Within transition-state theory on HSE06-D3(BJ)//r2SCAN+rVV10, the reaction [C6H5S]* + HfCp(NMe2)3 → NMe2* + [C6H5S]Hf(C5H5)(NMe2)2 (HfCp(NMe2)3 = (cyclopentadienyl)tris(dimethylamido)hafnium) at a full inhibitor layer of benzenethiol (bound by PhSH + NH2* → C6H5S* + NH3; 3.4 per nm²), less one molecule per cell, on non-crystalline Si3N4 with 4.3 surface NH2 and 4.3 surface NH per square nanometer (1.16 nm² cell, gas at 10 Pa) (remark: not checked against measurements; from a constrained structure, not a true saddle; its edge-sharing tetrahedra may be unusually reactive; one patch of a glass that a learned potential made; the final products' energy is unknown; the slab has a lower form; with estimated vibrations) is found to have a log10 of the net rate per site in s⁻¹, ignoring competing reactions (150 °C) of -44.4, a log10 of the net rate per site in s⁻¹, ignoring competing reactions (250 °C) of -37.0 and a log10 of the net rate per site in s⁻¹, ignoring competing reactions (350 °C) of -31.9.

Within r2SCAN+rVV10, layered hexagonal (held flat) AlN with Mg on 25% of the cation sites and Ta on 12.5% of the cation sites (clamped to the wurtzite phase's (0001) plane at 0% biaxial strain, one quasi-random Al30Mg12Ta6N48 cell) (remark: not checked against measurements) is found to have a lattice constant a of 3.218 Å and a lattice constant c of 4.464 Å.

The reaction HfCp(NMe2)3 → C11H22HfN3* + H* (by C-H scission; HfCp(NMe2)3 = (cyclopentadienyl)tris(dimethylamido)hafnium) at a full inhibitor layer of butanal (bound by butanal → C4H7O* + ½ H2; 4.0 per nm²), less one molecule per cell, on bare W(110) (1.48 nm² cell, gas at 10 Pa) was studied in transition-state theory on optB88-vdW//r2SCAN+rVV10 (remark: not checked against measurements; with estimated vibrations), where its Arrhenius activation energy of the reaction from the adsorbed state (250 °C) equals 0.50 eV, its log10 of the rate constant of the reaction from the adsorbed state in s⁻¹ (250 °C) equals 3.4 and its log10 of the reaction probability per collision (250 °C) equals -5.7.

An O atom (bonded to 2 In and 2 Zn; 3.82 Å from the defect) at an O vacancy (charge +2; the missing O was bonded to 3 In; nearest metals In at 1.9 Å, In at 2.3 Å, In at 2.3 Å, Ga at 3.0 Å and Ga at 3.5 Å) in non-crystalline InGaZnO4 formed by cooling at 3 kelvin per picosecond was studied in LAK on r2SCAN geometries (remark: such values missed their lab check; a learned potential made the glass), where its quadrupole coupling C_Q of ¹⁷O equals -1.00 MHz.

The hydrogen–vacancy complex (H(i)–V(Al)) in α-Al2O3 (space group #167) (charge -2, atom: O with 3 Al at 1.77 to 1.85 Å, 2.0 Å from the defect) was studied in r²SCAN, where its Bader charge of O (ground state) equals -1.64 e and its change in the Bader charge of O (from the perfect crystal) equals 0.03 e.

A freestanding 1.75-nm-thick (0001)-oriented thin film of MoP (space group #187) (11 atomic layers, both faces Mo-terminated, with 5.5 N atoms/nm² adsorbed in an ordered layer on the top face) was studied in RPBE on rescaled r2SCAN geometries (remark: this method missed its lab check on elements' work functions), where its work function (mean of the top and bottom faces) equals 4.29 eV.

Within B2GP-PLYP-D3(BJ)//ωB97X-D3(BJ), the gas-phase ion-pair formation e⁻ + Ti(NH2)2(NMe2)2 → Ti(NH2)(NMe2)2⁺ + NH2⁻ + e⁻ (remark: not checked against measurements) is found to have a thermochemical threshold energy at 0 K of 8.83 eV.

Cl loss from SiCl2N(CH3)2* to give SiClN(CH3)2* and Cl* on the Si-terminated (10-11) facet of hexagonal-phase MoSi2 was studied in optB88-vdW//rev-vdW-DF2 (remark: not checked against measurements), where its reaction energy (each species adsorbed separately) equals -0.54 eV.

an isolated pair of neutral Co and Tc atoms (lowest electronic state found) was studied in scalar-relativistic r2SCAN, where its highest occupied orbital energy (2 Å apart) equals -4.47 eV.

The carbon–aluminum complex (CSi–AlSi) in alpha-quartz O2Si (space group #154) (charge +1, spin 1, about C1 symmetry, nucleus: Si with 4 O at 1.60 to 1.66 Å, 1.66 Å from the atom with the most spin) was studied in PBEsol on HSE06 geometries (remark: the isotropic part lacks core polarization), where its isotropic ²⁹Si hyperfine coupling a equals 19.9 MHz and its axial ²⁹Si hyperfine coupling b (A∥ = a + 2b) equals -0.38 MHz.

the gas-phase DI channel e⁻ + SiHFClI → 2e⁻ + SiHFCl⁺ + I was studied in r2SCAN-D4//ωB97X-D3(BJ) (remark: not checked against measurements), where its thermochemical threshold energy at 0 K equals 11.34 eV.

Within transition-state theory on rev-vdW-DF2//r2SCAN+rVV10, MoO2Cl2 adsorbed on a full inhibitor layer of trimethoxy(propyl)silane (bound by Si(nPr)(OMe)3 + H* → SiC5H13O2* + CH4O; 2.5 per nm²) on OH-terminated amorphous HfO2 (6.7 OH nm⁻²) (1.19 nm² cell, gas at 10 Pa) (remark: not checked against measurements; one patch of a glass that a learned potential made; with estimated vibrations) is found to have a log10 of the equilibrium fractional coverage by the intact molecule, ignoring reactions (400 °C) of -10.8.